First-principles data

Ti₃Al (I4/mmm, tetragonal), (100) surface, t_film = 3.9 Å by DFT-r2SCAN -> average nearest-neighbor distance 2.660 angstrom, distance between the top and bottom atomic planes of the slab 1.851 angstrom, shortest interatomic distance 2.645 angstrom
Ba6PtS5 (C2/m) by PET-OMAD-S (machine-learned potential) (remark: without LO-TO splitting) -> highest Γ-point phonon frequency 206 cm⁻¹
Cd4HgO5 (C2/m) by optB88-vdW -> average DOS within approximately ±0.4 eV of the Fermi level 0.345 states/eV per atom
Ni₈B₃C (P422, tetragonal) by DFT (LDA) -> average DOS within approximately ±0.4 eV of the Fermi level 0.625 states/eV per atom
YSc₅InN₇ (R3m, rhombohedral), neutral scandium-site vacancy (V_Sc) (site 4 of 5), simulation box of 42 atoms by DFT-PBEsol (remark: doubtful: the moment doesn't fit the electron count, so bands are partly filled on this k-mesh) -> net μ_spin per cell 0.885 μB, maximum site-projected spin moment 0.107 μB
chalcopyrite GaAs₀.₅Sb₀.₅, (110) surface, t_film = 8.4 Å by TASK -> calculated electronic band gap 1.5 eV [measured: bulk GaAs0.5Sb0.5 (alloy, F-43m): band gap = 0.81 eV]
YFe₄Ni₈ (C2/m, monoclinic) by r2SCAN+rVV10 -> average DOS within approximately ±0.4 eV of the Fermi level 0.786 states/eV per atom, spin polarisation in the vicinity of the Fermi level -57.71 %, maximum site-projected spin moment 2.903 μB
Ti₃NTe (Cmcm, orthorhombic), neutral tellurium on the titanium site (Te_Ti) (site 1 of 2), 30-atom supercell, referenced to the pure elements by DFT-PBEsol -> E_form 4.8 eV
Pd₄Al (P2₁3, cubic), (001) surface, t_film = 6.6 Å by DFT-r2SCAN -> work function φ 4.7 eV
ZrTiSnS₆ (P3m1, trigonal), tantalum-on-titanium substitution (Ta_Ti), 1 out of 4 by r2SCAN+D3(BJ) -> maximum site-projected spin moment 0.215 μB
KVCl₆ (F4̄3m, cubic), (110) surface, t_film = 6.8 Å by DFT-HSE06 -> CBM depth below vacuum 5.9 eV
TaTi₃Cu₆Ga₂ (Cm, monoclinic) by PET-OMat-S (machine-learned potential) -> ΔEf -0.1 eV atom⁻¹
Mn₃Ni (I4/mmm, tetragonal) by PET-OMat-S (machine-learned potential) -> ΔEf 0.0 eV atom⁻¹
Sn3S5Se (P31m), sheet, 2 layers by r2SCAN+D3(BJ) -> hole conductivity effective mass (directional harmonic mean) 0.478 mₑ
PdAuIn₂ (Fm3̄m, cubic) by WC (remark: doubtful: it includes the strain energy of another functional's geometry) -> ΔEf -0.3 eV atom⁻¹
La₂Cu₂O₅ (Pbam, orthorhombic), yttrium-on-lanthanum substitution (Y_La), 1 out of 8 by vdW-DF3-opt2 (remark: doubtful: it includes the strain energy of another functional's geometry) -> energy of substitution 0.1 eV
KAs4O6Br (P6/mmm), neutral O vacancy, 36-atom cell, from the pure elements by DFT-PBEsol -> E_form 3.4 eV
TeSePtS6 (Cm) by r2SCAN+D3(BJ) -> cell volume per atom 22 Å^3/atom
WNi2Cu (P4/mmm), (110) surface, 5.6 Å film by DFT (LDA) -> surface energy 3.2 J m⁻²
Hf₅NbN₆ (R32, rhombohedral), neutral niobium on the hafnium site (Nb_Hf) (site 2 of 2), simulation box of 48 atoms by DFT-r2SCAN -> average DOS within approximately ±0.4 eV of the Fermi level 0.287 states/eV per atom
CaCoSb₂ (P4/nmm, tetragonal) by DFT-r2SCAN -> magnetic moment per atom 0.3 Bohr magnetons per atom
Ca₃MgAg₂ (P4/mmm, tetragonal) by GAM (remark: doubtful: it includes the strain energy of another functional's geometry) -> ΔEf -0.1 eV atom⁻¹
AgZnPO₄ (I4̄, tetragonal), (100) surface, t_film = 7.7 Å by GW (G0W0 from r2SCAN) -> calculated electronic band gap 5.4 eV
CoTi₂Ge₂ (P4/mbm, tetragonal), (100) surface, t_film = 12.1 Å by r2SCAN+rVV10 -> work function φ 4.1 eV
SrMg₆Au₄ (P6̄m2, hexagonal), neutral magnesium-site vacancy (V_Mg) (11-fold site), simulation box of 33 atoms by DFT-HSE06 -> average DOS within approximately ±0.4 eV of the Fermi level 0.361 states/eV per atom
NbAsO5 (P4/n), (100) surface, 6.6 Å film by r2SCAN+D3(BJ)-ATM+SOC (remark: doubtful: it includes the strain energy of another functional's geometry) -> surface energy 1.1 J m⁻²
Lu2Zr2O7 (C2/m), (110) surface, 10.9 Å film by HISS -> calculated electronic band gap 5.7 eV
Ti₂WMoTe₈ (P6̄m2, hexagonal), neutral molybdenum-site vacancy (V_Mo), simulation box of 48 atoms by vdW-DF-cx -> average DOS within approximately ±0.4 eV of the Fermi level 0.580 states/eV per atom
Sc₄RuAg₃ (P4/mmm, tetragonal), neutral scandium-site vacancy (V_Sc) (13-fold site), 32-atom supercell, referenced to the pure elements by DFT-r2SCAN -> E_form 3.4 eV
NaH₃O₂ (Pbca, orthorhombic), free-standing 2D crystal, 1-layer by CHGNet 0.3.0+D3(BJ) (machine-learned potential) -> cleavage energy 0.4 J m⁻²
Ti3PtC2 (P63/mmc), neutral C interstitial, 48-atom cell by DFT-r2SCAN -> maximum atomic displacement in the host lattice 0.163 angstrom
4H-Ag (P63/mmc), (10-11) surface, 11.4 Å film by DFT-HSE06 (remark: doubtful: it includes the strain energy of another functional's geometry) -> surface energy 0.8 J m⁻² [measured: Ag (Fm-3m): mean surface energy = 1.13 J/m²]